First-principles data

We ran PBE on ordered Hg₀.₂₅Mg₀.₇₅S₀.₇₅Se₀.₂₅ (P3m1, no. 156) (in the unit cell of HgCd₃S₃Se) and found that its mean nearest-neighbor separation is 2.586 Å and its average Mg-site bond length (4 nearest neighbors) is 2.579 Å.

We ran PBE on a sheet of ordered ReS₁.₅Se₀.₅ and found that its mean nearest-neighbor separation is 2.419 Å, its z_max − z_min of the atomic positions is 3.405 Å, its length of lattice vector a is 3.072 Å, its b lattice parameter is 5.775 Å and its average Re-site bond length (6 nearest neighbors) is 2.452 Å.

We ran PBEsol on CrTiHfN3 (P3m1) (+2.4% uniaxial strain along [0001], other dimensions held) and found that its mean nearest-neighbor separation is 2.125 Å, its smallest first-neighbour distance of chromium is 2.062 Å and its longest Cr bond length in the first coordination shell is 2.123 Å.

When B2 MnNi ((001) plane strained biaxially by +2%, remaining dimensions unchanged) is calculated with PBE, the mean nearest-neighbor separation is 2.563 Å, the smallest first-neighbour distance of manganese is 2.563 Å and the longest Mn bond length in the first coordination shell is 2.563 Å.

When NiSe₂ (Pa-3, no. 205) ((111) plane strained biaxially by +3%, remaining dimensions unchanged) is calculated with PBEsol, the mean nearest-neighbor separation is 2.457 Å, the smallest first-neighbour distance of selenium is 2.448 Å and the longest Se bond length in the first coordination shell is 2.553 Å.

When a sheet of GaTlSeTe is calculated with PBEsol, the mean nearest-neighbor separation is 2.655 Å, the z_max − z_min of the atomic positions is 5.220 Å, the length of lattice vector a is 4.075 Å and the average Tl-site bond length (4 nearest neighbors) is 2.683 Å.

When HfLaNO₂ (Pmma, no. 51) (in the unit cell of LaTiNO₂) is calculated with r2SCAN, the mean nearest-neighbor separation is 2.073 Å and the average Hf-site bond length (6 nearest neighbors) is 1.988 Å.

We ran PBE+D3(BJ) on VMo₃S₇Se (Cm, no. 8) (+3.38% [001]/[010] shear strain) and found that its mean nearest-neighbor separation is 2.373 Å, its smallest first-neighbour distance of molybdenum is 2.378 Å and its longest Mo bond length in the first coordination shell is 2.516 Å.

We ran PBE on ordered W₀.₅Mo₀.₅N (P3m1, no. 156) ((11-20) plane strained biaxially by +1.5%, remaining dimensions unchanged) and found that its mean nearest-neighbor separation is 2.026 Å, its smallest first-neighbour distance of tungsten is 2.012 Å and its longest W bond length in the first coordination shell is 2.098 Å.

We ran PBEsol on Sn₂NiAuAg₄ (P-4m2, no. 115) (in the unit cell of Ag₄CuNiSn₂) and found that its mean nearest-neighbor separation is 2.774 Å and its average Au-site bond length (12 nearest neighbors) is 2.816 Å.

When orthorhombic NiGe (Pnma) (-2.4% biaxial strain in the (100) plane, other dimensions held) is calculated with PBEsol, the mean nearest-neighbor separation is 2.302 Å, the smallest first-neighbour distance of germanium is 2.302 Å and the longest Ge bond length in the first coordination shell is 2.443 Å.

When ordered Ga₂Sn₀.₅Si₀.₅O₅ (Amm2, no. 38) (in the unit cell of Al₄SnSiO₁₀) is calculated with PBEsol, the mean nearest-neighbor separation is 1.824 Å and the average distance from the Ga site to its first coordination shell is 1.917 Å.